Computed values

Formula, Symmetry, System, lab value, Functional, Remark, Result
InGaAl8As4P6, No. 6, -0.75% (001) biaxial strain, -, TASK, -, direction-averaged hole mass mh (harmonic mean) 0.345 m_0
In2VAsO8, No. 82, -, -, r2SCAN, -, direction-averaged hole mass mh (harmonic mean) 1.956 m_0; median optical excitation energy 7.119 eV
Au2InAsSe4, No. 82, in the Au2GaAsSe4 lattice, -, HSE06, doubtful, direction-averaged hole mass mh (harmonic mean) 1.970 m_0
TlH2N, No. 11, +1.5% (001) biaxial strain, -, r2SCAN-L, doubtful: a label or description may not fit the structure that was computed, direction-averaged hole mass mh (harmonic mean) 0.826 m_0
CsKTeSe, P3m1, -, -, vdW-DF-cx, -, direction-averaged hole mass mh (harmonic mean) 1.630 m_0
PbS, No. 186, -2% (0001) biaxial strain, "unstrained PbS (halite, Fm-3m): hole mass 0.1 m_e (density-of-states)", GLLB-SC, -, direction-averaged hole mass mh (harmonic mean) 0.457 m_0
NaCu2VTe4, No. 111, -, -, PBEsol, doubtful, direction-averaged hole mass mh (harmonic mean) 0.469 m_0
CaMgPH, No. 166, "+2% (0001) biaxial strain, out-of-plane dimension fixed", -, PBEsol, -, direction-averaged hole mass mh (harmonic mean) 0.378 m_0; strain energy 6.193 meV atom⁻¹; half-trace of the in-plane stress tensor (compression negative) 2.729 GPa